DFT results

aqueous-phase scission of the hafnium–oxygen bond in Hf(OH)3-OHf(OH)3 (a molecular model for HfO2) by the Cl⁻ ion, 3 extra explicit H2O, [etchant] = 1 M, incoming ligand coordinates to the metal first by PBE0-D3(BJ)/SMD//B3LYP-D4 (remark: this method missed its lab check; the metal has fewer neighbors than in many solids, so may react far more easily than its film; the metal may hold too few waters; ωB97M-V's barriers on metals are below measured ones; forms with a further bridge, which can be much lower, were left out) -> Gibbs energy barrier at 25 °C (largest rise from the reactants or any minimum reached first) 56.5 kJ/mol, log10 of the Eyring rate per bond in s⁻¹ (25 °C, 1 mol/L of etchant) 2.9
the gas-phase dissociative ionization e⁻ + Ni(CO)3(PH3) → Ni(CO)2(PH3) + CO⁺ + 2 e⁻ by ωB97M-V//ωB97X-D3(BJ) (remark: not checked against measurements) -> thermochemical threshold energy at 0 K 15.27 eV
gas-phase dissociative ionization e⁻ + SiH2(NEt2)2 → SiH2(NEt2) + NEt2⁺ (rearranged) + 2 e⁻ by ωB97M-V//ωB97X-D3(BJ) (remark: not checked against measurements) -> thermochemical threshold energy at 0 K 9.09 eV
vanadium nitride (VN) [P-6m2], H interstitial defect, H absorbed from H2 gas into its preferred site, coordinated to 3 V and 6 N by r²SCAN+rVV10 on rescaled r²SCAN geometries (remark: not checked against measurements) -> solution energy (without zero-point energy) 0.88 eV, solution energy (with zero-point energy from r2SCAN) 1.04 eV
dissociation of adsorbed AlCl2 into adsorbed AlCl and Cl on Mo(111) by r²SCAN+rVV10//rev-vdW-DF2 (remark: the same calculation in rev-vdW-DF2 missed its lab check) -> activation barrier from the adsorbed reactant 0.20 eV
Si2ON2 [Cmc21], Au on Si's site by r²SCAN with HSE06 band edges (remark: spin-orbit coupling matters here, and is left out; less sure for a partly filled d or f shell; the host's gap may be too narrow) -> transition level above valence band (+1/0) 0.70 eV, transition level below conduction band (+1/0) 5.91 eV, transition level above valence band (0/-1) 2.04 eV, transition level below conduction band (0/-1) 4.57 eV, transition level above valence band (-1/-2) 3.37 eV, transition level below conduction band (-1/-2) 3.24 eV
hydroxylated β-Ga2O3(010) with 5.8 terminal and 5.8 bridging OH/nm², reaction O-H* + GaEt3 → O-GaEt2* + C2H6 (first ligand exchange), 1.37 nm² slab cell by r²SCAN+rVV10 (remark: this method missed its lab check on barriers; a lower path may exist) -> activation barrier (from the adsorbed state) 0.75 eV, transition-state energy (relative to the separated reactants) -0.58 eV, reverse barrier (from the adsorbed products) 1.51 eV, overall barrier (largest rise from any state to a later one, desorption included) 0.75 eV
a-SiCN:H with 39 at.% H (modeled as Si36N22C28H54), reaction Si-C + H2O → Si-OH + H-C of one molecule with one Si-C bond, a single typical 1.9 Å bond between the attacked Si (bound to 1 N, 3 C) and the leaving C (bound to 1 H, 3 Si, angles to the bond 104°, 110°, 121°) by PBE0-D3(BJ) on r²SCAN+rVV10 geometries (remark: the same calculation in r2SCAN+rVV10 missed its lab check on reaction energies; the glass is a bond-switching model) -> reaction energy (from the free gas and the empty glass, negative if favourable) 1.13 eV